Formula, Space group, Theory, Formation energy [eV atom⁻¹]
Co4FeNi7, "P-1, triclinic", DFT-r2SCAN, -0.03
CuNi2, "Cmcm, orthorhombic", DFT-r2SCAN, 0.06
MgAu2Zn, Fm-3m, DFT-r2SCAN, -0.43
K6OSe2, "P-3m1, trigonal", r2SCAN+rVV10, -1.27
ScTi2Zr6, "C2/c, monoclinic", DFT-r2SCAN, 0.10
Ca2FeLiN2, "P42/mnm, tetragonal", DFT-r2SCAN, -0.76
O23Rb6Si10, "P-62m, hexagonal", DFT-r2SCAN, -2.81
CoLa2Si, "Amm2, orthorhombic", DFT-r2SCAN, -0.38
scandium dihydrogen phosphate (Sc(H2PO4)3), "R3c, rhombohedral", DFT-r2SCAN, -2.04
Ho2LaNa3Te6, "C2/m, monoclinic", r2SCAN+rVV10, -1.58
cobalt dioxide (CoO2), "Pbcn, orthorhombic", r2SCAN+U, -0.88
InPSc2, "R-3m, rhombohedral", DFT-r2SCAN, -1.06
Nb6ZnIn, Cmmm, DFT-r2SCAN, -0.04
Mg3Bi, Pm-3m, DFT-r2SCAN, -0.11
MnPd9Ti2, "P4/mmm, tetragonal", DFT-r2SCAN, -0.58
FeH6MnRb2, "P-3m1, trigonal", DFT-r2SCAN, -0.21
Ca3Ge4Pd7, "C2/m, monoclinic", DFT-r2SCAN, -0.74
C4H14Cl2N2O6Zn, "C2/c, monoclinic", r2SCAN+rVV10, -0.83
AuF6Ta, "R-3, rhombohedral", DFT-r2SCAN, -2.69
CaGa4Mg3, "P4/mmm, tetragonal", DFT-r2SCAN, -0.23
Au4Ba3Mg2Sr2, "P-3m1, trigonal", r2SCAN+rVV10, -0.53
Ba3O9Sb2Y, "P-3m1, trigonal", DFT-r2SCAN, -2.66
CuPt12Sn3, "P4/mmm, tetragonal", DFT-r2SCAN, -0.31
Br4LiNa2Tl, "Cmcm, orthorhombic", r2SCAN+rVV10, -1.55